DFT results

| formula | symmetry | case | theory | smallest direct energy gap from single-shot GW with r²SCAN orbitals and eigenvalues [eV] | ΔE$_g$ (direct minus fundamental, G0W0 from r²SCAN) [eV] | measured |
|---|---|---|---|---|---|---|
| monoclinic NaSbSe$_2$ | No. 15 | start: r²SCAN | G0W0 from r2SCAN | 1.23 | 0.06 | NaSbSe2 (Fm-3m): band gap 1.3 eV (298 K, approximate) |